Calculated properties

rev-vdW-DF2 gives the reaction MoO(acac)* → MoO* + acac* on Mo(110) (acac: acetylacetonate) (remark: the barrier may be far too high, as the path may not begin at the reactant's lowest pose) a r(Mo···O) of the scissile bond in the transition structure of 2.86 Å, an absolute value of the transition-state imaginary frequency, frozen slab of 61 cm⁻¹, a Bader charge on the adsorbate in the transition state (net) of -2.41 e and a ZPE correction to the forward barrier of -0.02 eV.